Calculated properties

We ran PBE+D3 on the (110) surface of Na2BrCl (P4/mmm) (11.5 Å film) and found that its CBM depth below vacuum is 2.06 eV.
We ran r2SCAN+D4 on a two-dimensional crystal of BiSbSe₂Te (R3m, no. 160) (2 layers) (remark: doubtful) and found that its CBM depth below vacuum is 4.65 eV.
We ran DFT-LDA on the (11-20) surface of CdZnSe2 (P3m1) (6.2 Å film) and found that its CBM depth below vacuum is 3.98 eV.
When the (11-20) surface of wurtzite SiGe (P63mc) (5.9 Å film, hydrogen-capped) is calculated with HSE06@PBE, the CBM depth below vacuum is 2.60 eV.
When a neutral Se vacancy in a sheet of Mo3Se2S4 (36-atom cell) is calculated with RPBE (remark: doubtful), the CBM depth below vacuum is 4.40 eV.
When a sheet of BiAsSe2Te (R3m) (1 layer) is calculated with PBE+D3(BJ) (remark: doubtful), the CBM depth below vacuum is 4.76 eV.
We ran PBE+D3(BJ) on a two-dimensional crystal of ordered In₀.₅Ga₀.₅Se₀.₅Te₀.₅ (R3m, no. 160) (1 layer) (remark: doubtful) and found that its CBM depth below vacuum is 3.71 eV.
When a neutral vacant S site (next to 2 Mo and 1 W) in a sheet of W₂MoS₆ (27-atom cell) is calculated with r2SCAN meta-GGA, the CBM depth below vacuum is 4.81 eV.
We ran DFT (PBE) on In₄Se₃(100) surface (Pnnm, no. 58) (12.1 Å film) and found that its CBM depth below vacuum is 4.01 eV.
We ran DFT (PBEsol) on CdSnSeTe(112̄0) surface (R3m, no. 160) (8.5 Å film) and found that its CBM depth below vacuum is 3.91 eV.
We ran r2SCAN meta-GGA on wurtzite AlP(101̄0) surface (10.0 Å film) and found that its CBM depth below vacuum is 3.75 eV.
Measurements on SiO2 (phase not stated) find an electron affinity of 0.9 eV. We ran HSE06@PBE on the (0001) surface plane of quartz (SiO₂) (P3₂21, no. 154) (7.3 Å film) and found that its CBM depth below vacuum is 4.17 eV.
We ran WC on the (010) surface of SnGeS2 (Cm) (5.8 Å film) and found that its CBM depth below vacuum is 3.88 eV.
When the (010) surface of Na2CeYSe4 (C2/m) (4.2 Å film) is calculated with r2SCAN meta-GGA, the CBM depth below vacuum is 3.11 eV.
We ran DFT-LDA on a sheet of Sn2SSe3 (Pc) (2 layers) (remark: doubtful) and found that its CBM depth below vacuum is 5.49 eV.
We ran DFT (PBE) on the (100) surface of HfGeO4 (Cmmm) (9.8 Å film) and found that its CBM depth below vacuum is 7.06 eV.